- monoclinic CuHgO2 (space group C2/m), start: HSE06: spin-polarised G0W0@HSE06 (with r²SCAN+U's spin-orbit coupling added) Eg (HSE06+G0W0+SOC) 2.99 eV, conduction-band-edge exchange splitting ΔEex (G₀W₀/HSE06 + SOC) 0.00 eV, onset of unoccupied d states measured from EC (G0W0+SOC, HSE06 starting point) 0.53 eV
- rhombohedral MgFeHfVO6 (space group R3), start: HSE06: spin-polarised G0W0@HSE06 (with r²SCAN+U's spin-orbit coupling added) Eg (HSE06+G0W0+SOC) 2.80 eV, conduction-band-edge exchange splitting ΔEex (G₀W₀/HSE06 + SOC) 1.79 eV, onset of unoccupied d states measured from EC (G0W0+SOC, HSE06 starting point) 0.00 eV
- monoclinic Cu2Zn2MnSnO6 (space group Pm), start: HSE06: spin-polarised G0W0@HSE06 (with r²SCAN+U's spin-orbit coupling added) Eg (HSE06+G0W0+SOC) 2.06 eV, conduction-band-edge exchange splitting ΔEex (G₀W₀/HSE06 + SOC) 0.00 eV, onset of unoccupied d states measured from EC (G0W0+SOC, HSE06 starting point) 4.21 eV
- monoclinic Rb2Fe2O3 (space group Cm), start: HSE06: spin-polarised G0W0@HSE06 (with r²SCAN+U's spin-orbit coupling added) Eg (HSE06+G0W0+SOC) 3.45 eV, conduction-band-edge exchange splitting ΔEex (G₀W₀/HSE06 + SOC) 0.00 eV, onset of unoccupied d states measured from EC (G0W0+SOC, HSE06 starting point) 1.14 eV